DFT results

We ran r²SCAN on tetragonal FrRb<sub>2</sub>TaO<sub>4</sub> [I-42m] ((001) biaxial strain, ε = +2%) and found that its energy relative to the unstrained cell is 2.781 meV/atom and its mean in-plane stress, positive in tension is 0.950 GPa. We ran PET-OMat-S (machine-learned potential) on rhombohedral Be<sub>3</sub>MgSeTe<sub>3</sub> [R3m] (uniaxial strain ∥ [0001]: -2.4%) and found that its energy relative to the unstrained cell is 4.831 meV/atom and its uniaxial stress, positive in tension is -2.648 GPa. We ran r²SCAN on zircon-type yttrium orthovanadate (under uniaxial strain of +1.5% in the [001] direction, other dimensions fixed) and found that its energy relative to the unstrained cell is 2.617 meV/atom and its uniaxial stress, positive in tension is 4.502 GPa. When LN-type zinc metatitanate (uniaxial strain ∥ [0001]: -3%) is calculated with r²SCAN, the energy relative to the unstrained cell is 6.263 meV/atom and the uniaxial stress, positive in tension is -6.513 GPa. When SrSnO3 [Imma] (+0.75% shear strain between [010] and [100]) is calculated with PET-MAD-S 1.6 (machine-learned potential), the energy relative to the unstrained cell is 0.051 meV/atom and the shear stress is 0.236 GPa. We ran PET-OMAD-S (machine-learned potential) on orthorhombic Ti<sub>2</sub>ZnGe<sub>3</sub> [Amm2] ((100) biaxial strain, ε = -2%) and found that its energy relative to the unstrained cell is 7.690 meV/atom and its mean in-plane stress, positive in tension is -4.118 GPa. We ran r2SCAN+SOC on tetragonal TaP (tantalum phosphide) [I4<sub>1</sub>md] ((001) biaxial strain, ε = +1.6%) and found that its energy relative to the unstrained cell is 10.10 meV/atom and its mean in-plane stress, positive in tension is 6.375 GPa. When 4H-tin disulfide ((0001) biaxial strain, ε = +1.5%) is calculated with LDA, the energy relative to the unstrained cell is 4.346 meV/atom and the mean in-plane stress, positive in tension is 2.082 GPa. We ran r2SCAN+D3(BJ) on rhombohedral Ga<sub>2</sub>PbBr<sub>6</sub> [R3] ((0001) biaxial strain, ε = -1.5%) and found that its energy relative to the unstrained cell is 1.264 meV/atom and its mean in-plane stress, positive in tension is -0.426 GPa. When cubic cadmium selenide [F-43m] ((111) biaxial strain, ε = +3%) is calculated with LDA, the energy relative to the unstrained cell is 13.51 meV/atom and the mean in-plane stress, positive in tension is 2.716 GPa. We ran rigid-ion Morse (force field) on rutile SnO2 [P42/mnm] (-3% uniaxial strain along [001]) and found that its energy relative to the unstrained cell is 12.43 meV/atom and its uniaxial stress, positive in tension is -11.19 GPa. We ran AM05 on tetragonal CsRbK<sub>4</sub>Te<sub>2</sub>H<sub>2</sub> [I4/mmm] (uniaxial strain ∥ [110]: -1.5%) and found that its energy relative to the unstrained cell is 0.647 meV/atom and its uniaxial stress, positive in tension is -0.428 GPa. We ran PBEsol on GaSb (gallium antimonide) ((110) biaxial strain, ε = +3%) and found that its energy relative to the unstrained cell is 16.71 meV/atom and its mean in-plane stress, positive in tension is 3.043 GPa. We ran PBEsol on SrTa2S5O [Cm] (-1% uniaxial strain along [001]) and found that its energy relative to the unstrained cell is 0.195 meV/atom and its uniaxial stress, positive in tension is -0.260 GPa. When tetragonal RbNa<sub>2</sub>SbO<sub>4</sub> [I-42m] ((001) biaxial strain, ε = +1%) is calculated with PBEsol, the energy relative to the unstrained cell is 0.773 meV/atom and the mean in-plane stress, positive in tension is 0.810 GPa. We ran r²SCAN on rhombohedral ScInAl<sub>2</sub>N<sub>4</sub> [R-3m] ((0001) biaxial strain, ε = -2.4%) and found that its energy relative to the unstrained cell is 22.20 meV/atom and its mean in-plane stress, positive in tension is -14.93 GPa. We ran r2SCAN-L on half-Heusler ZrCoAs ((001) biaxial strain, ε = +2.4%) and found that its energy relative to the unstrained cell is 16.31 meV/atom and its mean in-plane stress, positive in tension is 6.629 GPa. We ran PET-OMat-S (machine-learned potential) on tetragonal Ag<sub>2</sub>CdSnSe<sub>4</sub> [I-42m] (+4.5% equibiaxial strain in (110), other strain components zero) and found that its energy relative to the unstrained cell is 32.26 meV/atom and its mean in-plane stress, positive in tension is 3.567 GPa. We ran PET-MAD-S 1.6 (machine-learned potential) on Zr3Ti3Ge2As [P-62m] (-1% biaxial strain in the (0001) plane) and found that its energy relative to the unstrained cell is 2.242 meV/atom and its mean in-plane stress, positive in tension is -2.021 GPa. When cubic Fe<sub>2</sub>GaV [Fm-3m] ((001) biaxial strain, ε = -2.25%) is calculated with PET-MAD-S 1.6 (machine-learned potential), the energy relative to the unstrained cell is 17.89 meV/atom and the mean in-plane stress, positive in tension is -11.56 GPa. We ran N12 on Ba4SeS2Te [Pmmm] (+1% uniaxial strain along [001]) and found that its energy relative to the unstrained cell is 0.468 meV/atom and its uniaxial stress, positive in tension is 0.483 GPa. We ran SOGGA on scheelite calcium tungstate (under +0.75% shear between [001] and [110]) and found that its energy relative to the unstrained cell is 0.065 meV/atom and its shear stress is 0.209 GPa. When orthorhombic Cu<sub>2</sub>HgSnSe<sub>2</sub>Te<sub>2</sub> [Fmm2] (uniaxial strain ∥ [010]: +0.5%) is calculated with HSE06, the energy relative to the unstrained cell is 0.125 meV/atom and the uniaxial stress, positive in tension is 0.289 GPa. We ran r²SCAN on tetragonal RbLiGa<sub>2</sub>S<sub>4</sub> [I-4] ((100) biaxial strain, ε = +1%) and found that its energy relative to the unstrained cell is 0.821 meV/atom and its mean in-plane stress, positive in tension is 0.546 GPa. When zinc blende beryllium sulfide [F-43m] ((111) biaxial strain, ε = -1.5%) is calculated with PBEsol, the energy relative to the unstrained cell is 4.834 meV/atom and the mean in-plane stress, positive in tension is -3.676 GPa. When orthorhombic K<sub>2</sub>Na<sub>2</sub>TiTe<sub>4</sub> [C222] ((100) biaxial strain, ε = -1%) is calculated with r²SCAN, the energy relative to the unstrained cell is 0.387 meV/atom and the mean in-plane stress, positive in tension is -0.153 GPa. We ran PBEsol on scheelite lanthanum niobate (uniaxial strain ∥ [001]: -1.5%) and found that its energy relative to the unstrained cell is 1.282 meV/atom and its uniaxial stress, positive in tension is -1.989 GPa. We ran r2SCAN+D4 on orthorhombic MgZnS<sub>2</sub> [Pna2<sub>1</sub>] ((001) biaxial strain, ε = +0.5%) and found that its energy relative to the unstrained cell is 0.408 meV/atom and its mean in-plane stress, positive in tension is 0.621 GPa. We ran r²SCAN on rhombohedral Pb<sub>4</sub>CdSTe<sub>4</sub> [R-3m] (uniaxial strain ∥ [1-100]: +2%) and found that its energy relative to the unstrained cell is 1.641 meV/atom and its uniaxial stress, positive in tension is 0.790 GPa. We ran LDA on alpha-PbO [P4/nmm] (+3% biaxial strain in the (110) plane) and found that its energy relative to the unstrained cell is 9.470 meV/atom and its mean in-plane stress, positive in tension is 2.450 GPa. When monoclinic Au<sub>3</sub>CuAg<sub>2</sub> [C2/m] (uniaxial strain ∥ [010]: +3%) is calculated with PET-MAD-S 1.6 (machine-learned potential), the energy relative to the unstrained cell is 1.996 meV/atom and the uniaxial stress, positive in tension is 1.477 GPa. We ran r²SCAN on trigonal Sr<sub>3</sub>Ti<sub>2</sub>SnO<sub>9</sub> [P-3m1] (uniaxial strain ∥ [11-20]: -1.2%) and found that its energy relative to the unstrained cell is 1.560 meV/atom and its uniaxial stress, positive in tension is -3.363 GPa.